First-principles data

r2SCAN+rVV10 gives an F atom (in F4H3N2W; bonded to W) of the adsorbed product of the step O-WF5* + N2H4 → O-WF4(NHNH2)* + HF (earlier: WF6 binds at O-H and loses F as HF) on α-cristobalite SiO2(101) with 4.9 single silanols per nm² (coverage 0.61 per nm²) (remark: the product may have lower forms) a bond length F-W of 1.86 Å and a height above the adsorbate-free surface's top heavy atom of 3.6 Å.